Calculated properties

- AuCuGaAl (Cmme): PET-OMat-S (machine-learned potential) formation energy -0.15 eV per atom
- rhombohedral Ti$_2$VMoC$_4$ (R3m): BEEF-vdW formation energy -0.55 eV per atom
- cubic LaScZn$_2$ (Fm$\bar{3}$m): r²SCAN formation energy -0.30 eV per atom
- Ca2CdI5Br (Cm): r²SCAN+D3(BJ) formation energy -1.78 eV per atom
- monoclinic ordered CdGeAs$_{0.5}$P$_{1.5}$ (C2): PET-MAD-S 1.6 (machine-learned potential) formation energy -0.16 eV per atom
- In3Al2As5 (R3m): r²SCAN+D3(BJ)-ATM (remark: doubtful: it includes the strain energy of another functional's geometry) formation energy -0.44 eV per atom
- rhombohedral ScCl$_3$ (R$\bar{3}$): r²SCAN+D3(BJ) formation energy -2.51 eV per atom [measured: formation enthalpy = -925.1 kJ/mol (298 K)]
- TiZr3S5Se3 (P3m1): optB86b-vdW (remark: doubtful: it includes the strain energy of another functional's geometry) formation energy -1.51 eV per atom
- rhombohedral BiAlSe$_3$ (R3m): HSE06+D3(BJ) formation energy -0.63 eV per atom
- Cu3AsTe4 (I-42m): r²SCAN formation energy -0.07 eV per atom
- tetragonal TiNbMoSi (P4mm): r²SCAN formation energy -0.40 eV per atom
- tetragonal La$_2$ZnO$_2$ (I4/mmm): r²SCAN formation energy -2.49 eV per atom
- triclinic MgGaAlSe$_2$Te$_2$ (P1): GGA-PBEsol formation energy -0.66 eV per atom
- rhombohedral ordered Mg$_{0.5}$Cd$_{0.5}$O (R$\bar{3}$m): RPA@r²SCAN formation energy -2.11 eV per atom
- monoclinic ordered CdPbAs$_{0.5}$PSb$_{0.5}$ (C2): DFT-LDA (remark: doubtful: it includes the strain energy of another functional's geometry) formation energy 0.14 eV per atom
- RbOsF6 (R-3m): DFT-LDA formation energy -2.36 eV per atom
- Ti2TaGe6 (C222): AM05 formation energy -0.48 eV per atom
- rhombohedral ordered PbS$_{0.2}$Se$_{0.4}$Te$_{0.4}$ (R3m): r²SCAN formation energy -0.60 eV per atom
- stannite Cu$_2$ZnSiTe$_4$ (I$\bar{4}$2m): HSE formation energy -0.31 eV per atom
- trigonal Al$_3$N$_2$As (P3m1): TPSS formation energy -0.76 eV per atom
- Ti2CSb (P63/mmc): SevenNet-0 (machine-learned potential) formation energy -0.79 eV per atom
- half-Heusler MgPtSb (F-43m): PBEsol+SOC formation energy -0.67 eV per atom
- cubic In$_6$Al$_2$O (Fm$\bar{3}$m): HSE formation energy 0.01 eV per atom
- Ba2MgTe2Cl2 (I4/mmm): r²SCAN formation energy -1.97 eV per atom